{"formula": "In0.875Ga0.125As/Al0.3125Ga0.6875Sb on InAs(110)", "xc": "HSE06 + SOC", "conduction-band offset (Al0.3125Ga0.6875Sb minus In0.875Ga0.125As) [eV]": 1.22, "valence-band offset (In0.875Ga0.125As minus Al0.3125Ga0.6875Sb) [eV]": -0.487, "theoretical energy gap of In0.875Ga0.125As [eV]": 0.225, "theoretical energy gap of Al0.3125Ga0.6875Sb [eV]": 0.959}
{"formula": "Cmcm TiSi2(010) on P-3m1 Ge2Sb2Te5(0001)", "xc": "r²SCAN+rVV10", "remark": "this method failed a lab check: work of separation", "work of separation (WoS) [J/m²]": 1.21}
{"formula": "YAs/Si (110) interface", "xc": "r²SCAN with HSE06 band edges", "remark": "this method failed a lab check: a barrier's change between two nitrides or other such compounds on Si or Ge", "n-type Schottky barrier [eV]": 0.449, "p-type Schottky barrier [eV]": 0.670}
{"formula": "orthorhombic YGe (111)/orthorhombic YSi (111) interface", "xc": "r²SCAN+rVV10", "work of separation (WoS) [J/m²]": 2.52, "shortest nearest-neighbour distance across the interface [angstrom]": 2.56, "interfacial contact potential [eV]": 0.0800}